Computed values

| compound | space group | case | method | remark | surface energy [J/m²] | lab value |
|---|---|---|---|---|---|---|
| (11-20) As1 Cd1 P1 Sn1 surface | R3m, No. 160 | film 4.2 angstroms in thickness | PET-OMat-S (machine-learned potential) | - | 0.31 | - |
| (001) Pd3 Pt2 surface | Immm, No. 71 | film 13.9 angstroms in thickness | PBEsol | - | 2.13 | - |
| (001) molybdenum surface | - | film 6.3 angstroms in thickness | WC | doubtful: it includes the strain energy of another functional's geometry | 3.48 | Mo (Im-3m): mean surface energy 1.96 J/m² (solid-vapor, at the melting point) |
| (010) As1 Nb2 P1 surface | Imm2, No. 44 | film 5.1 angstroms in thickness | PBE | - | 2.49 | - |
| (10-10) In3 Ni2 surface | P-3m1, No. 164 | film 11.3 angstroms in thickness | PBEsol | - | 1.49 | - |
| (11-20) WZ gallium monoarsenide surface | - | film 10.0 angstroms in thickness | bond-order (force field) | - | 1.08 | GaAs (zinc-blende, F-43m): surface energy 0.86 J/m² ((110) face) |
| (11-20) Br1 Cl2 I1 Sr2 surface | R3m, No. 160 | film 4.8 angstroms in thickness | PBE | - | 0.16 | - |
| (11-20) Br2 Cl3 K5 surface | R-3m, No. 166 | film 4.5 angstroms in thickness | PBEsol | - | 0.23 | - |
| (11-20) Hf1 O1 Te1 surface | P3m1, No. 156 | film 8.8 angstroms in thickness | PBEsol | - | 0.48 | - |
| (010) Nb1 P2 Ta1 surface | Pmm2, No. 25 | film 14.9 angstroms in thickness | PBE | doubtful: it includes the strain energy of another functional's geometry | 2.81 | - |
| (010) Mo1 P3 Ta1 W1 surface | Amm2, No. 38 | film 9.7 angstroms in thickness | PBEsol | - | 2.73 | - |
| (001) Mo2 Si10 W3 surface | C2/m, No. 12 | film 14.8 angstroms in thickness | PBE | doubtful: it includes the strain energy of another functional's geometry | 2.16 | - |
| (010) B2 Fe1 Ni1 surface | Pmn21, No. 31 | film 15.2 angstroms in thickness | PBE | doubtful: it includes the strain energy of another functional's geometry | 2.66 | - |
| ZrNb2 | Fmmm | (010) surface, 9.9 Å film | ADP (force field) | - | 1.20 | - |
| La3SiI5 | P-1 | (100) surface, 7.8 Å film | PET-MAD-S 1.6 (machine-learned potential) | - | 0.30 | - |
| (11-20) S1 Se1 Zn2 surface | P3m1, No. 156 | film 7.9 angstroms in thickness | r2SCAN | doubtful: it includes the strain energy of another functional's geometry | 0.40 | - |